Simulation summary

According to DFT (r2SCAN), CsLiI2 (space group P4/nmm) (+1.5% strain applied along the [001] axis) has an energy relative to the unstrained structure of 0.663 meV atom⁻¹ and a σ (uniaxial, tension positive) of 0.330 GPa.
At the DFT (r2SCAN) level, RbNaMgO2 (space group C2/c) (+3% biaxial strain in the (001) plane) shows an energy relative to the unstrained structure of 8.552 meV atom⁻¹ and a ⟨σ∥⟩ (tension positive) of 2.755 GPa.
According to rigid-ion Morse (force field), MgZnO2 (space group I4_1/amd) ((001)-plane biaxial strain: -2.25%) has an energy relative to the unstrained structure of 11.02 meV atom⁻¹ and a ⟨σ∥⟩ (tension positive) of -8.976 GPa.
At the PET-OMat-S (machine-learned potential) level, AgAlSnS4 (space group I-4) (+0.8% biaxial strain in the (001) plane) shows an energy relative to the unstrained structure of 0.338 meV atom⁻¹ and a ⟨σ∥⟩ (tension positive) of 0.279 GPa.
At the PET-OMat-S (machine-learned potential) level, rocksalt strontium oxide (under biaxial strain of +1.6% in the (001) plane, other dimensions fixed) shows an energy relative to the unstrained structure of 5.358 meV atom⁻¹ and a ⟨σ∥⟩ (tension positive) of 2.913 GPa.
At the PET-OMat-S (machine-learned potential) level, Cd4ZnS4Se (space group R3m) ((0001)-plane biaxial strain: +1.2%) shows an energy relative to the unstrained structure of 2.111 meV atom⁻¹ and a ⟨σ∥⟩ (tension positive) of 1.113 GPa.
According to rSCAN, NbCoSi (space group F-43m) (+3% strain applied along the [111] axis) has an energy relative to the unstrained structure of 11.08 meV atom⁻¹ and a σ (uniaxial, tension positive) of 8.206 GPa.
At the rigid-ion Morse (force field) level, rutile tin dioxide (+1.2% strain applied along the [001] axis) shows an energy relative to the unstrained structure of 1.848 meV atom⁻¹ and a σ (uniaxial, tension positive) of 4.108 GPa.
At the rigid-ion Morse (force field) level, rhombohedral Ca3SiO5 (space group R3m) (-2.4% biaxial strain in the (10-10) plane) shows an energy relative to the unstrained structure of 9.128 meV atom⁻¹ and a ⟨σ∥⟩ (tension positive) of -4.496 GPa.
According to hybrid DFT (HSE06), chalcopyrite CdSnAs2 (space group I-42d) (+2% uniaxial strain along [110]) has an energy relative to the unstrained structure of 2.547 meV atom⁻¹ and a σ (uniaxial, tension positive) of 1.369 GPa.
According to DFT (PBEsol), In3AlP4 (space group I-42m) ((100)-plane biaxial strain: -2.4%) has an energy relative to the unstrained structure of 8.816 meV atom⁻¹ and a ⟨σ∥⟩ (tension positive) of -2.510 GPa.
According to AM05, chalcopyrite magnesium silicon phosphide (under +2.25% shear between [100] and [001]) has an energy relative to the unstrained structure of 1.647 meV atom⁻¹ and a shear stress σs of 1.130 GPa.
According to DFT-LDA, yttrium oxytelluride (space group I4/mmm) (+0.8% strain applied along the [100] axis) has an energy relative to the unstrained structure of 0.615 meV atom⁻¹ and a σ (uniaxial, tension positive) of 1.462 GPa.
According to PET-MAD-S 1.6+D3(BJ) (machine-learned potential), CrVO4-type indium vanadate ((100)-plane biaxial strain: -1.5%) has an energy relative to the unstrained structure of 2.387 meV atom⁻¹ and a ⟨σ∥⟩ (tension positive) of -1.877 GPa.
At the SG4 level, Cu2SiS3 (space group Cmc21) (+2% uniaxial strain along [100]) shows an energy relative to the unstrained structure of 2.009 meV atom⁻¹ and a σ (uniaxial, tension positive) of 2.027 GPa.
According to DFT (r2SCAN), CdHgS2 (space group C2) ((010)-plane biaxial strain: +1.2%) has an energy relative to the unstrained structure of 1.469 meV atom⁻¹ and a ⟨σ∥⟩ (tension positive) of 0.859 GPa.
At the DFT (r2SCAN) level, GaAlAs2 (space group P3m1) (+1% biaxial strain in the (0001) plane) shows an energy relative to the unstrained structure of 2.369 meV atom⁻¹ and a ⟨σ∥⟩ (tension positive) of 1.691 GPa.
At the DFT (r2SCAN) level, Ge2STe (space group Cm) (+1% biaxial strain in the (001) plane, other dimensions held) (remark: doubtful: it relaxed to a cell whose proportions differ from the given one's by over 8%) shows an energy relative to the unstrained structure of 1.145 meV atom⁻¹ and a ⟨σ∥⟩ (tension positive) of 0.716 GPa.
At the optB88-vdW level, aluminum nitride (space group F-43m) (-2% strain applied along the [110] axis) shows an energy relative to the unstrained structure of 4.458 meV atom⁻¹ and a σ (uniaxial, tension positive) of -6.846 GPa.
At the PET-MAD-S 1.6 (machine-learned potential) level, NbRhSn (space group F-43m) (+0.75% uniaxial strain along [111]) shows an energy relative to the unstrained structure of 0.518 meV atom⁻¹ and a σ (uniaxial, tension positive) of 1.113 GPa.
At the rev-vdW-DF2 level, InGaS2 (space group R3m) (under biaxial strain of -3% in the (0001) plane, other dimensions fixed) shows an energy relative to the unstrained structure of 16.48 meV atom⁻¹ and a ⟨σ∥⟩ (tension positive) of -3.886 GPa.
At the DFT (r2SCAN) level, Al8P5Sb3 (space group Pm) ((010)-plane biaxial strain: +1.5%) shows an energy relative to the unstrained structure of 5.082 meV atom⁻¹ and a ⟨σ∥⟩ (tension positive) of 2.281 GPa.
At the DFT (PBEsol) level, Al3AsSb2 (space group I-4m2) ((001)-plane biaxial strain: -1.2%) shows an energy relative to the unstrained structure of 2.211 meV atom⁻¹ and a ⟨σ∥⟩ (tension positive) of -1.100 GPa.
According to PET-MAD-S 1.6 (machine-learned potential), LuCu4In (space group F-43m) (under biaxial strain of +3.6% in the (001) plane, other dimensions fixed) has an energy relative to the unstrained structure of 26.62 meV atom⁻¹ and a ⟨σ∥⟩ (tension positive) of 7.400 GPa.
According to r²SCAN+D3(BJ), tungstenite (tungsten disulfide) (space group P6_3/mmc) ((0001)-plane biaxial strain: +0.75%) has an energy relative to the unstrained structure of 1.875 meV atom⁻¹ and a ⟨σ∥⟩ (tension positive) of 2.289 GPa.
According to PET-OMat-S (machine-learned potential), B2 rhodium aluminide (+1% strain applied along the [110] axis) has an energy relative to the unstrained structure of 1.014 meV atom⁻¹ and a σ (uniaxial, tension positive) of 2.429 GPa.
At the DFT (r2SCAN) level, Be4SO3 (space group Amm2) ((001)-plane biaxial strain: -2%) shows an energy relative to the unstrained structure of 7.853 meV atom⁻¹ and a ⟨σ∥⟩ (tension positive) of -7.300 GPa.
At the r²SCAN+rVV10 level, NiO2F2 (space group P-1) (-2.4% uniaxial strain along [010]) shows an energy relative to the unstrained structure of 1.689 meV atom⁻¹ and a σ (uniaxial, tension positive) of -2.087 GPa.
At the SevenNet-l3i5 (machine-learned potential) level, In3Ga2P2Sb3 (space group R3m) (-1% strain applied along the [0001] axis) shows an energy relative to the unstrained structure of 0.565 meV atom⁻¹ and a σ (uniaxial, tension positive) of -0.605 GPa.
According to r²SCAN+rVV10, InSbGeTe4 (space group R3m) (under biaxial strain of +2% in the (0001) plane, other dimensions fixed) has an energy relative to the unstrained structure of 7.589 meV atom⁻¹ and a ⟨σ∥⟩ (tension positive) of 1.914 GPa.
At the SevenNet-0 (machine-learned potential) level, Ba3Lu4O9 (space group R32) (under biaxial strain of +2% in the (0001) plane, other dimensions fixed) shows an energy relative to the unstrained structure of 10.78 meV atom⁻¹ and a ⟨σ∥⟩ (tension positive) of 5.043 GPa.
At the r²SCAN+D4 level, In3AlPAs3 (space group R3m) (+3% uniaxial strain along [1-100]) shows an energy relative to the unstrained structure of 6.501 meV atom⁻¹ and a σ (uniaxial, tension positive) of 2.686 GPa.